{"formula": "the aqueous cleavage of the Si-N bond of Si(NH2)2(OH)-NHSiH3 (a cluster model of silicon nitride) by H3PO4", "case": "4 further explicit waters, etchant at 1 mol/L, associative path", "xc": "ωB97M-V/C-PCM//B3LYP-D4", "remark": "this method missed its lab check; the vibrations don't confirm a saddle", "ΔG‡(TS1) vs. separated reactants (Si–O formation, 25 °C) [kJ/mol]": 6.0}
{"formula": "breaking of the Si-O bond in Si(OH)₃-OAl(OH)₃⁻ by H₃PO₄ in aqueous solution, with the anion as a cluster model of a silicate of Al", "case": "associative pathway, 3 additional explicit waters, etchant concentration 1 mol/L", "xc": "r2SCAN-D4/SMD//B3LYP-D4", "remark": "this method missed its lab check; includes the metal's uptake of water; the metal may hold too few waters; forms with a further bridge, which can be much lower, were left out", "ΔG‡(TS1) vs. separated reactants (Si–O formation, 25 °C) [kJ/mol]": 32.1, "relative free energy ΔG of the adduct IM1 at 25 °C (separated reactants taken as zero) [kJ/mol]": 20.8}
{"formula": "aqueous oxidation of the Ge-Si bond of GeH2-Si on an edge of a ten-atom cage cut from silicon and capped with H, as on a (100) face, with Si elsewhere (a cluster model of SiGe) by H2O2", "case": "reactants plus 3 explicit H2O, etchant conc. 1 M, multistep oxidative route", "xc": "LC-ωPBE-D3(BJ)/SMD//B3LYP-D4", "remark": "this method missed its lab check; in ωB97M-V/SMD it lies below a neighboring minimum, so is no barrier from that side", "free energy of activation from the separated reactants to the first transition state at 25 °C (Si–O bond formation with 2 hydrogen transfers) [kJ/mol]": 105.2}
{"formula": "aqueous cleavage of the Si-H bond of Si-H on the dimer of a nine-atom cage cut from Si(100) and capped with H (a cluster model of silicon) by F⁻", "case": "associative pathway, 3 additional explicit waters, etchant concentration 1 mol/L", "xc": "ωB97M-V/C-PCM//B3LYP-D4", "remark": "this method missed its lab check", "ΔG‡(TS1) vs. separated reactants (Si–F formation, 25 °C) [kJ/mol]": 67.4, "Gibbs free energy of the intermediate (adduct) relative to the separated reactants at 25 °C [kJ/mol]": 48.8, "free energy of the second transition state (Si–H bond breaking and hydrogen transfer) with respect to the isolated reactants at 25 °C [kJ/mol]": 137.1}